Calculated properties

compound; symmetry; system; functional; result; experiment
Cl6 La1 Y5; Cm; -; rVV10; "density 3.837 g/cm³; mean nearest-neighbour distance 2.795 Å; cell length a 6.539 Å; lattice constant b 11.32 Å; lattice constant c 9.556 Å; lattice parameter β (conventional cell) 103.2 degrees"; -
SiGeO4; I41md; -; r2SCAN meta-GGA; "density 5.336 g/cm³; mean nearest-neighbour distance 1.783 Å; cell length a 6.081 Å; lattice constant c 5.544 Å; average nearest-neighbor distance at the 6-coordinate Si site 1.799 Å"; -
Br6 Rb2 S1; Fm-3m; -; HSE06 hybrid DFT; "density 3.792 g/cm³; mean nearest-neighbour distance 2.763 Å; cell length a 10.61 Å; average nearest-neighbor distance at the 6-coordinate S site 2.479 Å"; -
YSi2Ge2; P-3m1; -; r2SCAN meta-GGA; "density 4.795 g/cm³; mean nearest-neighbour distance 2.572 Å; cell length a 4.334 Å; lattice constant c 6.182 Å; average nearest-neighbor distance at the 4-coordinate Si site 2.507 Å"; -
Ba1 Cd3 Te4; Cmmm; -; r2SCAN meta-GGA; "density 6.387 g/cm³; mean nearest-neighbour distance 3.064 Å; cell length a 9.036 Å; lattice constant b 12.57 Å; lattice constant c 4.509 Å; average nearest-neighbor distance at the 6-coordinate Cd site 3.121 Å"; -
GaSc3AlN5; P1; -; HSE06 hybrid DFT; "density 3.878 g/cm³; mean nearest-neighbour distance 1.978 Å; cell length a 4.702 Å; lattice constant b 5.717 Å; lattice constant c 5.769 Å; average distance from Al to its 4 nearest neighbors 1.917 Å"; -
Ge4 Sn1; C2/m; -; r2SCAN meta-GGA; "density 5.407 g/cm³; mean nearest-neighbour distance 2.492 Å; cell length a 13.74 Å; lattice constant b 4.139 Å; lattice constant c 10.14 Å; lattice parameter β (conventional cell) 119.3 degrees"; -
Mg2Ag2Ga2Se3S3; P1; -; HSE06 hybrid DFT; "density 4.281 g/cm³; mean nearest-neighbour distance 2.384 Å; cell length a 7.040 Å; lattice constant b 7.051 Å; lattice constant c 7.122 Å; average distance from Se to its 4 nearest neighbors 2.550 Å"; -
Ta2 V1 W1; P4/mmm; -; r2SCAN meta-GGA; "density 15.20 g/cm³; mean nearest-neighbour distance 2.761 Å; cell length a 3.201 Å; lattice constant c 6.363 Å; average nearest-neighbor distance at the 8-coordinate V site 2.755 Å"; -
Al1 La1 Ni4; Cmmm; -; r2SCAN meta-GGA; "density 7.574 g/cm³; mean nearest-neighbour distance 2.529 Å; cell length a 5.153 Å; lattice constant b 8.467 Å; lattice constant c 4.026 Å; average nearest-neighbor distance at the 8-coordinate Al site 2.475 Å"; -
Pd3 Se4 V1; P-43m; -; DFT (PBEsol); "density 5.983 g/cm³; mean nearest-neighbour distance 2.397 Å; cell length a 5.753 Å; average nearest-neighbor distance at the 4-coordinate Pd site 2.452 Å"; -
ZrC (zirconium carbide); P6/mmm; -; r2SCAN meta-GGA; "density 6.258 g/cm³; mean nearest-neighbour distance 2.349 Å; cell length a 5.246 Å; lattice constant c 3.447 Å; average nearest-neighbor distance at the 5-coordinate C site 2.360 Å"; ZrC (Fm-3m): density 6730 kg/m³
Na3WO3F3; R3; -; DFT (PBEsol); "density 4.444 g/cm³; mean nearest-neighbour distance 2.031 Å; cell length a 5.616 Å; lattice constant c 14.68 Å; average nearest-neighbor distance at the 6-coordinate Na site 2.361 Å"; -
H1 K1 O1; Cmc2_1; -; r2SCAN meta-GGA; "density 2.286 g/cm³; mean nearest-neighbour distance 1.538 Å; cell length a 3.922 Å; lattice constant b 10.47 Å; lattice constant c 3.967 Å; average nearest-neighbor distance at the 11-coordinate K site 2.836 Å"; H1 K1 O1 (P21/m): density 2.1 g/cm³ (specific gravity)
Ag1 Cu1 Rh1 Ta1; F-43m; -; r2SCAN meta-GGA; "density 12.53 g/cm³; mean nearest-neighbour distance 2.696 Å; cell length a 6.226 Å; average nearest-neighbor distance at the 8-coordinate Ag site 2.696 Å"; -
Ge2 S1 Se2 Sn2 Te1; Pmm2; -; r2SCAN meta-GGA; "density 5.498 g/cm³; mean nearest-neighbour distance 2.712 Å; cell length a 4.047 Å; lattice constant b 5.974 Å; lattice constant c 8.749 Å; average nearest-neighbor distance at the 6-coordinate Ge site 2.997 Å"; -
Hf1 S1 Sn1 Te3; P-1; -; r²SCAN+D3(BJ); "density 6.399 g/cm³; mean nearest-neighbour distance 2.767 Å; cell length a 7.076 Å; lattice constant b 7.702 Å; lattice constant c 8.041 Å; average distance from S to its 3 nearest neighbors 2.618 Å"; -
cubic perovskite BaMoO3; Pm-3m; +1.2% biaxial strain parallel to (001); r2SCAN meta-GGA; "density 6.992 g/cm³; mean nearest-neighbour distance 2.189 Å; shortest O–neighbor distance in the first coordination shell 1.999 Å; longest O bond length in the first coordination shell 2.044 Å; (001) out-of-plane strain -0.991 %"; unstrained BaMoO3 (cubic perovskite, Pm-3m): density 7.08 g/cm³ (theoretical density)
Ag2 Br4 I2 Te1; I4/m; -; HSE06 hybrid DFT; "density 4.556 g/cm³; mean nearest-neighbour distance 2.796 Å; cell length a 8.593 Å; lattice constant c 9.049 Å; average nearest-neighbor distance at the 8-coordinate Ag site 3.586 Å"; -
Ag2 Mg6 Pd1; P-3m1; -; r2SCAN meta-GGA; "density 4.627 g/cm³; mean nearest-neighbour distance 2.758 Å; cell length a 4.714 Å; lattice constant c 8.727 Å; average nearest-neighbor distance at the 14-coordinate Ag site 3.074 Å"; -
Cu2 In1 Zr1; Pmmm; -; r2SCAN meta-GGA; "density 8.245 g/cm³; mean nearest-neighbour distance 2.786 Å; cell length a 2.998 Å; lattice constant b 3.232 Å; lattice constant c 6.924 Å; average nearest-neighbor distance at the 12-coordinate Cu site 2.907 Å"; -
ZnSe (zinc selenide); -; [110] axis strained uniaxially by -0.5%; r2SCAN meta-GGA; "density 5.286 g/cm³; mean nearest-neighbour distance 2.450 Å; shortest Se–neighbor distance in the first coordination shell 2.450 Å; longest Se bond length in the first coordination shell 2.452 Å; mean transverse strain ε_trans 0.143 %"; unstrained ZnSe (F-43m): density 5.27 g/cm³ (300 K)
Au4 In1 Ni1; P4/mmm; -; r2SCAN meta-GGA; "density 15.63 g/cm³; mean nearest-neighbour distance 2.772 Å; cell length a 3.110 Å; lattice constant c 10.55 Å; average nearest-neighbor distance at the 12-coordinate In site 2.994 Å"; -
Pb3 S8 Sn1; P422; -; r2SCAN meta-GGA; "density 5.863 g/cm³; mean nearest-neighbour distance 2.413 Å; cell length a 6.132 Å; lattice constant c 7.507 Å; average distance from Pb to its 8 nearest neighbors 3.092 Å; average distance from Sn to its 8 nearest neighbors 3.051 Å"; -